crystal  space group  functional  energy relative to the composition-weighted average of Co4Ni and Cu4Ni in their I4/m forms [meV per atom]  VRH Poisson's ratio  polycrystalline longitudinal sound velocity [km s⁻¹]  polycrystalline transverse sound velocity [km s⁻¹]  elastic-constant Debye temperature TD [K]
Co3CuNi  Cm  PBEsol  69.46  0.299  6.177  3.307  500.8